Formula & Case & Method & Remark & Core-level W 4f7/2 binding-energy shift (relative to W bonded to 6 F in gaseous WF6) [eV] \\
\hline
bare Ge(100) in the p(2×2) buckled-dimer reconstruction & W atom (in F4W; bonded to 4 F, and to 3 Ge of the surface) of the adsorbed product of the step WF5* → WF4* + F* (earlier: WF6 dissociates at its bond to F), coverage 0.78 per nm² & PBEsol ΔSCF on r²SCAN+rVV10 geometries & not checked against measurements; the product may have lower forms; less sure, as electrons probably drifted into a level that the hole pulls down; less sure for a transition metal in a compound & -6.68 \\